At the rVV10 level, triclinic C8H12O4 (space group P-1) shows a B_0 of 20 GPa.

At the SevenNet-0 (machine-learned potential) level, tetragonal CoMnTi6 (space group I4/mmm) shows a B_0 of 112 GPa.

At the DFT-r2SCAN level, trigonal Cd2BeMgTe4 (space group P3m1) shows a B_0 of 42 GPa.

At the vdW-DF2 level, tetragonal CuKH3 (space group I4/mmm) shows a B_0 of 20 GPa.

At the DFT-PBEsol level, tetragonal Ir2CoCr13 (space group P4/mmm) (remark: doubtful) shows a B_0 of 239 GPa.

At the DFT-PBEsol level, tetragonal Be4CsAs3 (space group P4/mmm) shows a B_0 of 50 GPa.

According to MACE-MPA-0 (machine-learned potential), Bi2Si2O7 (space group Fd-3m) has a B_0 of 217 GPa.

At the DFT (LDA) level, MnFePt4Ga2 (space group P4/mmm) shows a B_0 of 229 GPa.

At the DFT-HSE06 level, tetragonal AlCrLu2O6 (space group P4/mmm) (remark: not the ground state) shows a B_0 of 221 GPa.

At the PET-OMat-S (machine-learned potential) level, monoclinic Ni3Pd2Fe2 (space group C2/m) shows a B_0 of 145 GPa.

In experiments on CdO (Fm-3m), the bulk modulus is 140 GPa. At the LDA+U level, monteponite (cadmium monoxide) shows a B_0 of 163 GPa.

At the PET-OMat-S (machine-learned potential) level, tetragonal NbTiN (space group P4/nmm) (keeping the ZrNbN lattice) shows a B_0 of 123 GPa.